## tetragonal Pd2Ag2Al (space group I4/mmm)
r2SCAN results
V/N: 16 Å³ per atom